Simulation summary

When bis(ethylcyclopentadienyl)ruthenium adsorbed on a full inhibitor layer of acetic acid (bound by AcOH → C2H3O* + O* + ½ H2; 3.9 per nm²) on bare Mo(110) surface (1.54 nm² surface unit cell, gas-phase pressure of 10 Pa) is calculated with transition-state theory on r²SCAN+rVV10 (remark: not checked against measurements; with estimated vibrations), the lg θ_eq for molecular adsorption at 250 °C, with no reactions considered is -5.2.